formula  symmetry  system  functional  remark  result
2H-MoSe$_{2}$  -  $\mathrm{O_{i}}$ defect  G₀W₀@r²SCAN + r²SCAN+rVV10 relaxation energies  a lower state may be missing; a charge may not be stable; not converged with the cell's size; not checked against measurements  (0/1-) CTL above the VBM 1.33 eV
gaseous dimanganese decacarbonyl (Mn2(CO)10)  -  Mn atom (bonded to 5 C and Mn; one of 2 alike), in the isolated-molecule limit  RPBE ΔSCF on r²SCAN+rVV10 geometries  its lab check passed, but lacked some of these elements; its calibration, in a metal, may not carry over; less sure for a transition metal in a compound  binding energy E$_{b}$ of the manganese 2p3/2 level with respect to the vacuum level on a scale anchored to one measured peak 646.82 eV
gas-phase reaction Ru(C2H5)Cp(CO)2 + Si(OH)(CH3)(OSiH3)2 → Ru(OSi(CH3)(OSiH3)2)Cp(CO)2 + C2H6  -  second reactant: a molecular model of a silanol beside a methyl; surface modeled: a low-k organosilicate  transition-state theory with Eckart tunneling on PW6B95-D3(BJ)//ωB97X-D3(BJ)  not checked against measurements  log₁₀[k$_{∞}$(100 °C)/(cm³ molec⁻¹ s⁻¹)] -48.0; log₁₀[k$_{∞}$(200 °C)/(cm³ molec⁻¹ s⁻¹)] -41.5; log₁₀[k$_{∞}$(300 °C)/(cm³ molec⁻¹ s⁻¹)] -37.3; log₁₀[k$_{∞}$(400 °C)/(cm³ molec⁻¹ s⁻¹)] -34.2
ScSi  Cmcm  0.2 at.% excess Si  r²SCAN + transition-state theory with r²SCAN vibrations  this method missed its lab check on diffusion in compounds; a lower path may exist  Arrhenius activation energy of the c-axis mass-transport diffusion coefficient of complete formula units (not a tracer coefficient) at 300 °C 2.89 eV; log10[D$_{f}$.u. (cm² s⁻¹)] for net mass transport, not tracer diffusion, at 100 °C, ∥ c -42.1; log10[D$_{f}$.u. (cm² s⁻¹)] for net mass transport, not tracer diffusion, at 300 °C, ∥ c -28.6; log10[D$_{f}$.u. (cm² s⁻¹)] for net mass transport, not tracer diffusion, at 400 °C, ∥ c -24.8; D$_{0}$,c(formula unit), net transport, not tracer 0.0007 cm²/s; ΔV* of the net-transport diffusivity of whole formula units (not tracer), along c 1.20 atomic volumes
HI adsorbed on Ru/Si-terminated CsCl-type RuSi(110)  -  -  rev-vdW-DF2  -  ΔZPE_ads 0.03 eV; net QTAIM charge on the adsorbate 0.14 e; ΔΦ (after minus before adsorption) at one adsorbate per 0.97 nm² -0.65 eV; highest harmonic vibrational frequency of the adsorbate 2018 cm-1
the gas-phase dissociation ZnEt(iPr)⁻ → ZnEt⁻ + iPr  -  -  ωB97M-V//ωB97X-D3(BJ)  not checked against measurements; more diffuse functions might bind the anion more; the ion is at best metastable  dissociation energy (T = 0 K) 1.37 eV
α-AlF3  R-3c  interstitial Ru  DD-RSH-CAM  a lower state may be missing; less sure for a partly filled d or f shell; the host's gap may be too wide; the guest may have taken a host atom's site; this method missed its lab check  (3+/2+) CTL above the VBM 6.18 eV; (3+/2+) CTL below the CBM 9.34 eV
the gas-phase dissociative electron attachment e⁻ + Mo(SiMe3)F5 → Mo(SiMe3)F4⁻ + F  -  -  PBE0-D3(BJ)//ωB97X-D3(BJ)  not checked against measurements; the neutral has a lower form  reaction threshold energy from thermochemistry at 0 K 0.73 eV
F⁻-induced Si–O bond scission in the SiO$_{2}$ model cluster Si(OH)F$_{2}$-OSiH$_{3}$ in water  -  6 extra explicit H2O, [etchant] = 1 M, associative pathway  ωB97M-V/C-PCM//B3LYP-D4  this method missed its lab check  Gibbs energy change ΔG for forming the prereaction complex from the separated reactants at 25 °C 6.4 kJ mol⁻¹; ΔG of the first intermediate (adduct) vs. separated reactants at 25 °C -18.7 kJ mol⁻¹; ΔG$_{TS2}$ relative to the free reactants (Si-O bond forming, T = 25 °C) 7.6 kJ mol⁻¹; ΔG(IM2) relative to isolated reactants (adduct, T = 25 °C) -0.6 kJ mol⁻¹; Gibbs free energy change for forming the third intermediate (adduct) from the isolated reactants at 25 °C 37.7 kJ mol⁻¹; ΔG$_{IM4}$ relative to the sum of the isolated reactants (adduct, T = 25 °C) 16.0 kJ mol⁻¹
gas-phase reaction ReCp(CO)2(NH3) → ReCp(CO)2 + NH3  -  -  ωB97M-V//PBE0-D3(BJ)  not checked against measurements  DH_298 (bond dissociation enthalpy) 157.0 kJ mol⁻¹; Gibbs free energy of reaction at 298 K and 1 bar 113 kJ mol⁻¹; Gibbs free energy of reaction at 500 K and 1 bar 83 kJ mol⁻¹; Gibbs free energy of reaction at 700 K and 1 bar 53 kJ mol⁻¹
intermediate in the aqueous cleavage of the Ge-O bond of Ge(OH)3-OSiH3 (a cluster model of SiGe's oxide) by F⁻  -  3 further explicit waters, etchant at 1 mol/L, associative path; at this point: adduct  B3LYP-D4/C-PCM  -  internuclear distance of the scissile Ge–O bond to the leaving group 1.861 Å; Ge–F distance to the incoming group 1.898 Å; angle between the newly formed bond and the leaving-group bond 179 °
tetragonal CuAl$_{2}$  I4/mcm, No. 140  randomly distributed C interstitials, 2.9 defects per 100 lattice sites  LDA on PBEsol geometries  -  Fermi-level DOS per atom 0.32 states/(eV atom)
clean C54-TiSi$_{2}$(001)  -  surface Ti atom (bonded to 8 Si, and to Cl of the adsorbate; level with the adsorbate-free surface's top heavy atom; one of 2 alike) beside intact adsorbed SiHCl3, adsorbate coverage of 0.64 per nm²  r²SCAN on r²SCAN+rVV10 geometries  the thin slab distorts; the surface is metastable, as it has a lower form; at best metastable, as a reacted form is lower  ground-state QTAIM charge of Ti 1.25 e; final-state partial charge on Ti from Bader analysis, including the charge of the core hole 0.84 e
ion-pair production in the gas phase (e + MoH$_{2}$Cl$_{3}$ → MoHCl$_{3}$⁺ + H⁻ + e)  -  -  r²SCAN-D4//ωB97X-D3(BJ)  not checked against measurements  reaction threshold energy from thermochemistry at 0 K 9.97 eV
gas-phase reaction CoCp2 → CoCp + Cp  -  -  r²SCAN+rVV10//PBE0-D3(BJ)  not checked against measurements; a ground state's spin is unsure  molar reaction enthalpy at 298 K 394.6 kJ mol⁻¹
N on O's site in amorphous In-Ga-Zn oxide (In:Ga:Zn = 4:1:1)  -  at an O site originally bonded to Ga at 2.00 Å, Zn at 2.07 Å, In at 2.27 Å, In at 2.30 Å  hybrid DFT (HSE06)  a learned potential made the glass; not checked against measurements, and a related check on crystals missed; a single hole may be bound too weakly; one site in one model; includes a lasting rearrangement of the glass  (1+/0) CTL below the CBM -0.11 eV; (0/1-) CTL below the CBM 0.53 eV; (1+/0) CTL above the VBM 2.47 eV; (0/1-) CTL above the VBM 1.83 eV
glassy Ga$_{2}$O$_{3}$  -  Ga atom (neighbours O at 1.82, 1.87, 1.87 and 1.89 Å; nearest metal Ga at 2.82 Å; 2.04 Å from the defect) at an O vacancy (charge +1; the missing O was bonded to 3 Ga; nearest metals Ga at 1.9 Å, Ga at 2.0 Å, Ga at 2.2 Å, Ga at 3.1 Å and Ga at 3.3 Å)  DFT (r2SCAN)  a learned potential made the glass; this form is never the stable one in HSE06  s-channel spin population in the atom's projector augmented-wave sphere 0.008 electrons; atomic p spin population (PAW sphere) 0.007 electrons; spin-up minus spin-down d occupation in the atom's PAW sphere 0.006 electrons
P substituting for Ti at the coincidence interface of C54 TiSi2(001) with Si-terminated 3C-SiC(111)  -  substituting for Ti 1.1 Å from the interface plane, one solute atom per 0.59 nm², matched at 3:7 surface cells, rotated by 10.7°, SiC strained by 1.6% and 1%, with a the shortest axis and c the longest  DFT (r2SCAN)  not checked against measurements; an idealized interface, with no sites tried inside the SiC; the two sides sheared, so it depends on the coverage; the solute relaxes over 1 Å off that site  solute binding energy relative to a substitutional site in bulk TiSi$_{2}$, negative if bound -2.08 eV
monoclinic HfZrO$_{4}$  Pc, No. 7  $\mathrm{Mn_{Hf}}$ defect, total spin moment of 4 μB in the -1 charge state and 5 μB in the -2 charge state  DD-r²SCAN  the host also self-traps holes; such values missed their lab check  classical (Franck-Condon) emission energy for radiative hole capture at charge -2 1.57 eV; E$_{opt}$ (vertical), hole photoionization to the valence band from charge -1 4.54 eV
CH$_{2}$C* → CH$_{2}$* + C* on Ir(211)  -  -  harmonic transition-state theory on r²SCAN+rVV10//rev-vdW-DF2  the same calculation in rev-vdW-DF2 missed its lab check on barriers  decadic logarithm of the forward rate coefficient in s⁻¹ at 200 °C -3.5; decadic logarithm of the forward rate coefficient in s⁻¹ at 300 °C -0.5; decadic logarithm of the forward rate coefficient in s⁻¹ at 400 °C 1.5; log10 of the reverse rate constant in s⁻¹ at 300 °C, per site at unit coverages -2.1
nitrided SiO$_{2}$/4H-SiC (polar faces)  -  Si atom (bonded to 4 O at 1.61 to 1.65 Å; 2.8 Å from the defect's centre; 2.1 Å into the amorphous SiO2 from the interface at the C face (000-1) of 4H-SiC) at interstitial O (charge 0; 0.5 Å into the 4H-SiC from the interface at the C face (000-1) of 4H-SiC) in a stack  PBEsol ΔSCF on HSE06 geometries  atoms' shifts narrowly missed their lab check; one small model of the interface; a lower structure may be missing; the frozen core made Si's shifts 12% too large in test molecules; includes this model's interface dipole  E$_{B}$(Si 2p) − ⟨E$_{B}$⟩(Si 2p inside defect-free 4H-SiC) 2.16 eV; Si 2p core-level shift in the initial-state approximation, relative to the average for atoms inside the 4H-SiC in the absence of the defect 0.85 eV; final-state shift ΔE$_{final}$(Si 2p) vs. the mean line inside defect-free 4H-SiC 1.31 eV
(111)-oriented TiN terminated by a full monolayer of NH instead of the next plane of nitrogen  -  RuO4 adsorbed, cell footprint 0.93 nm²  r²SCAN+rVV10  a structure isn't fully relaxed; includes a rearrangement of the surface  difference in cell dipole moment, after minus before adsorption (positive if its positive end points outward) -1.26 e Å; adsorption-induced change in work function, ΔW 2.45 eV; zero-point correction to the adsorption energy, ΔE$_{ZPE}$ 0.02 eV; entropy of adsorption in the harmonic approximation at 250 °C and 1 bar -161 J/(mol K)
rutile TiO2  -  (101) film clamped to the lattice of MoO2, space group P1, the ideal rutile cell's axes  DFT (LDA)  not checked against measurements; undoped rutile TiO2 comes out much too soft  site-averaged Ti polar displacement δ$_{a}$ 0.000 Å; mean polar displacement Δ_Ti along b 0.001 Å; average Ti polar off-centering along c 0.003 Å; P$_{ionic}$ from formal oxidation states 0.6 μC cm⁻²
vacant O site near the junction of SiO$_{2}$ with the (001) surface of Si  -  0.0 Å into the Si from interface 1, total charge 0, reaction: Si-Si + H2 → Si-H + H-Si  DFT (r2SCAN)  one path at one site in one model; the products have a lower arrangement; not checked against measurements  reverse reaction barrier 1.64 eV
B-Ta$_{2}$O$_{5}$  -  $\mathrm{Ti_{i}}$ defect, Δμ$_{i}$ = 0 for all elements, relative to the elemental phases  hybrid DFT (HSE06)  a lower state may be missing; a hybrid suits this metal reservoir poorly; not checked against measurements  formation energy with the Fermi level at midgap -6.42 eV; favoured charge state with the Fermi energy at the middle of the band gap 4 e; defect formation energy at the valence band maximum (q = +4) -15.94 eV; defect formation energy at the valence band maximum (q = +3) -12.56 eV; defect formation energy at the valence band maximum (q = +2) -8.58 eV; defect formation energy at the valence band maximum (q = +1) -4.36 eV
N on O's site in amorphous In-Ga oxide (In:Ga = 1:2)  -  at an O site originally bonded to Ga at 1.88 Å, Ga at 1.94 Å, Ga at 2.03 Å, Ga at 2.07 Å  DD-PBE0  a learned potential made the glass; not checked against measurements, and a related check on crystals missed; a single hole may be bound too weakly; one site in one model  (1+/0) CTL below the CBM 1.26 eV; (0/1-) CTL below the CBM 1.71 eV; (1+/0) CTL above the VBM 2.83 eV; (0/1-) CTL above the VBM 2.37 eV
layer of I adatoms on Si-terminated ZrSi$_{2}$(021) (lattice parameters c < a < b)  -  0.92 nm² of surface per periodic cell  harmonic free energies on RPBE//rev-vdW-DF2  not checked against measurements; rough, and ignores reactions  θ$_{eq}$(200 °C, 10 Pa I2) 4.4 per nm²; θ$_{eq}$(300 °C, 10 Pa I2) 4.4 per nm²; θ$_{eq}$(400 °C, 10 Pa I2) 4.4 per nm²
interstitial S in the subsurface of Al/Sc-terminated Al$_{3}$Sc(111)  -  most stable subsurface site at depths of 2.15 to 4.3 Å, 1.1 S per nm²  rev-vdW-DF2  this method missed its lab check on pure metals; metastable, as a structure with a displaced host atom lies over 1 eV lower  absorption energy E$_{abs}$ (S from gaseous H$_{2}$S minus H$_{2}$, negative values exothermic) 1.17 eV; energy with respect to surface-adsorbed S 3.40 eV
wurtzite Al$_{0.67}$Sc$_{0.33}$N(0001) film sandwiched between two Al(111) electrodes under short-circuit boundary conditions  -  8 cation planes thick, ordered alloy with zigzag chains of the rarer cation, fcc Al strained to fit the film, abrupt single-domain model, with 1 N removed and 1 O added for each outermost cation at its top interface  TASK on r²SCAN+rVV10 geometries  not checked against measurements; an electrode reconstructed; carriers spilled into the film in r2SCAN+rVV10, so barriers and fields reflect a pinned band edge, not the interface  interface-averaged electron Schottky barrier in the up-polarized state minus that in the down-polarized state -0.97 eV
adsorbed CH$_{3}$CH$_{2}$OH on Mo(110)  -  -  rev-vdW-DF2  this method missed its lab check  adsorption energy E$_{ads}$ (negative = bound) -0.92 eV; formation energy relative to CH$_{4}$(g), H$_{2}$O(g) and H$_{2}$(g) 0.74 eV
hydroxylated m-ZrO$_{2}$($\bar{1}$11), bridging OH coverage 4.5 nm⁻²  -  reaction C4H9O2* + H2O → C4H10O2 + OH* at a full inhibitor layer of butanal (bound by butanal + H* → C4H9O*; 3.0 per nm²), cell footprint 1.33 nm²  ωB97M-V//r²SCAN+rVV10  r2SCAN+rVV10 missed its lab check on layers' densities and losses; a higher saddle may lie on the way  E$_{a}$ from the adsorbed state 1.43 eV; ΔE‡ relative to the separated reactants 0.11 eV
2H-WS2  P63/mmc  Ge on S's site  DD-RSH-CAM  -  emission FWHM at 300 K for hole capture in charge state -2 0.16 eV